ordered Zr0.5Ti0.5O2 (No. 119), substitutional Sc on the Ti site (Sc_Ti), doped at 1 in 5, biaxially strained by -1% in the (001) plane; DFT-PBEsol; substitutional energy: 1.41 eV